AgZn3 [I4/mmm, No. 139]; PBEsol; electron-phonon resistivity at 300 K 7.1 uOhm cm
WNbSi4 [P4/nmm, No. 129]; PBEsol; electron-phonon resistivity at 300 K 16.8 uOhm cm
Ti2W3C5 [Amm2, No. 38]; PBEsol (remark: doubtful); electron-phonon resistivity at 300 K 104.1 uOhm cm
Zr2VZn [P4/mmm, No. 123]; PBEsol (remark: doubtful); electron-phonon resistivity at 300 K 66.0 uOhm cm
YHf2Rh3 [P4/mmm, No. 123]; r2SCAN; electron-phonon resistivity at 300 K 30.7 uOhm cm
HfTiAl6 [P4/mmm, No. 123]; PBEsol; electron-phonon resistivity at 300 K 10.1 uOhm cm
ZrTiGe [P-62m]; PBEsol; electron-phonon resistivity at 300 K 36.9 uOhm cm
Ta3MoW4 [P4/mmm, No. 123]; r2SCAN; electron-phonon resistivity at 300 K 4.9 uOhm cm